Task: estimate the DD-PBE0 on HSE06 geometries result for iridium on the gallium site in GaN (q = -1, S = 3/2, approximately C_3v symmetry).
Answer: spin population summed over all Ga atoms 0.20 electrons, spin population summed over all Ir atoms 1.97 electrons and spin population summed over all N atoms 0.83 electrons